DFT results

At the GGA-PBEsol level, TaNbPt2SSe7 in Pm (remark: doubtful: it includes the strain energy of another functional's geometry) shows an energy of mixing from Ta2Pt2SSe7 and Nb2Pt2SSe7 in the Pm structure of 2.794 meV/atom.
According to r²SCAN, the Vac_{Te}^0 defect in LiSbTe2 in P-3m1 (pure-element reservoirs, 36-atom supercell) (remark: doubtful: it includes the strain energy of another functional's geometry) has a formation energy of 1.66 eV.
According to PBE+D3(BJ), a freestanding sheet of WMo2S3Se3 in Cm (1-layer slab) has a mean distance to the nearest neighbour of 2.447 Å, a height between the outermost atoms of 3.256 Å, a lattice constant a of 3.217 Å and a lattice constant b of 16.72 Å.
At the optB86b-vdW level, a thin (001)-oriented layer of MoPt (thickness ≈ 10 Å, indexed as {10-10} in the underlying hexagonal cell, Ge substituted for the outermost Pt) shows a work function of 4.77 eV.
At the WC level, the Mo_{Ta} defect in TaP in P-6m2 (-1.2% biaxial strain in the (0001) plane, 1/18 doping) (remark: doubtful: it includes the strain energy of another functional's geometry) shows a substitution energy of 0.52 eV.
According to GGA-PBE, Hg substituting for In in CuInTe2 in I-42d (1 in 8) has a substitution energy of 0.59 eV.
At the HSE level, the (001) surface of naquite (FeSi) (d_slab = 4.4 Å) shows a net magnetic moment of 1.11 μB/atom.
At the rev-vdW-DF2 level, the Pb_{Sb} defect (site 1 of 2) in hexagonal GeSb4Te7 (sublattice concentration 1/16) shows a calculated gap between filled and empty levels of 0.000 eV.
According to PBE+D3(BJ), a freestanding sheet of WTiMoS6 in Cm (1-layer slab) has a cleavage energy of 0.56 J/m2.
According to GGA-PBE, the Se_{S} defect (next to 3 Cd and 1 Mn) in Cd2MnS3 in P3m1 (sublattice concentration 1/12) (remark: not the ground state) has a substitution energy of 0.21 eV.
At the GGA-PBEsol level, Zn5S4Se in Cm (remark: without LO-TO splitting) shows a highest zone-center phonon frequency of 333 cm-1.
According to GGA-PBE, Cs substituting for Rb in RbNaH2O2 in Pm (1 in 6) has a substitution energy of 0.08 eV.
At the PET-OMAD-S (machine-learned potential) level, Zr5Te4(110) surface in I4/m (d_slab = 7.6 Å) shows a surface energy of 0.58 J/m2.
According to GGA-PBEsol, Sc3BiO4S2 in Amm2 has a mean distance from Sc to its 4 nearest neighbours of 2.063 Å.
According to LDA, TaW2Si6 in Fmmm has a density of states within about 0.2 eV of the Fermi level of 0.259 states/eV per atom.
According to r²SCAN, ordered Zr0.5Ti0.5O2(001) surface in P2/c (d_slab = 10.3 Å) (remark: doubtful: it includes the strain energy of another functional's geometry) has a surface energy of 1.19 J/m2.
At the rVV10 level, MnSbS3 in R-3 shows a largest spin moment on one atom of 2.527 μB.
At the GGA-PBE level, diamond cubic Si in Fd-3m shows a highest zone-centre vibration of the computed cell of 502.5 cm⁻¹.
According to GGA-PBE, ordered Ge1.5Si1.5N4 in Pm has a calculated band gap of 3.35 eV.
According to HSE06@PBE, Bi3AlO6 in R3 has a calculated widest gap near the Fermi level of 3.444 eV and a calculated gap between filled and empty levels of 3.444 eV.
According to PW91, ordered Hf0.5Zr0.5O2 in P-4m2 has a calculated widest gap near the Fermi level of 4.258 eV and a calculated gap between filled and empty levels of 4.258 eV.
At the HSE06@PBE level, BeZnSe2(110) surface in I-42d (d_slab = 9.7 Å) shows a calculated smallest direct gap of 3.502 eV.
According to GGA-PBEsol, ε-Ag3Sn(100) surface (d_slab = 7.2 Å) has a surface energy of 0.78 J/m2.
According to r2SCAN+D3(BJ)-ATM, ThCu2Si2(100) surface in I4/mmm (d_slab = 4.1 Å) has a work function of 3.99 eV.